Si dangling bond (backed by two N and one O) with added S near the interface of SiO2 on Si3N4, at a depth of 0.7 Å in amorphous Si3N4 from interface 2 | r2SCAN meta-GGA (remark: one site in one model; its depth differs with its charge; the site was built around H, so may be tight; a lower structure may be missing; the passivant also bonds to other atoms; a nearby site is lower; a lower state of another sort isn't counted; not checked against measurements) | detachment energy of sulfur as a free atom, with the charge state staying at +1: 1.37 eV